Computed values

[hybrid DFT (HSE06)] 4H-SiC, Li substitutional on Si, 4H phase, k-type Si position, uncharged defect, 3 unpaired e⁻ (remark: from a small supercell, whose images affect the defect strongly): distance from Li to C (the 3 nearest C) = 2.06 Å, stretching force constant between Li and C (the 3 nearest C) = 3.1 eV/Å², distance from Li to C (the 4th nearest C) = 2.12 Å, stretching force constant between Li and C (the 4th nearest C) = 2.3 eV/Å²
[DFT (r2SCAN)] C [Fd-3m], interstitial Li, charge -1: distance from Li to C (the nearest C) = 1.61 Å, stretching force constant between Li and C (the nearest C) = 17.3 eV/Å², distance from Li to C (the 2nd nearest C) = 1.64 Å, stretching force constant between Li and C (the 2nd nearest C) = 16.5 eV/Å², distance from Li to C (the 3rd to 5th nearest C) = 1.74 Å, stretching force constant between Li and C (the 3rd to 5th nearest C) = 10.3 eV/Å²